Calculated properties

[r²SCAN+rVV10] HfNCl (hafnium nitride chloride) (space group R-3m, no. 166): energy spacing of the two uppermost valence bands = 1.43 eV
[HSE06] Bi2TeS2 (space group R3m): calculated Eg^dir = 1.15 eV, calculated E_gap with SO coupling = 0.31 eV, calculated minimum direct band gap with spin-orbit coupling = 0.31 eV
[r²SCAN] PbTiO3 (space group C2/c): energy spacing of the two uppermost valence bands = 0.00 eV
[r²SCAN+rVV10] VS4I (space group P-1, no. 2): shortest S–S bond length = 2.04 angstrom, first-neighbor distance r(V–S) = 2.39 angstrom, shortest I–I bond length = 3.07 angstrom
[r²SCAN+rVV10 shifted to the HSE06 gap] RbLuZnTe2S (space group Cmcm, no. 63): a-axis refractive index at 589 nm = 2.98, b-axis refractive index at 589 nm = 2.63, refractive index nc at 589 nm = 2.65
[r²SCAN] AgCu2GeF8 (space group P-1, no. 2): modulus of rigidity (G) = 15.8 GPa, Young's modulus of elasticity = 42.1 GPa, Poisson ratio = 0.33, density = 4.93 g/cm3, hydrostatic bulk modulus = 37.8 GPa, elastic anisotropy index Aᵁ = 2.9
[r²SCAN] Hf2Co (space group C2/m, no. 12): g(EF) = 0.72 per eV per atom
[r²SCAN] TiTa2Be9 (space group R-3m, no. 166): formation energy from the elements = -0.24 eV atom⁻¹
[HSE06] Cr4PuS8 (space group R-3m, no. 166): calculated Eg^dir = 0.25 eV
[r²SCAN] V3WCr2 (space group P4/mmm): net magnetic moment μ = 0.00 Bohr magnetons per atom
[r²SCAN+U+rVV10] K3AgMn2Br8 (space group P-3m1): basal-plane hole effective mass = 1.3 m_e, c-axis hole mass mh,c = 22 m_e
[r²SCAN+U] SrTiVO5 (space group C2/c, no. 15): ΘCW = 7.6 K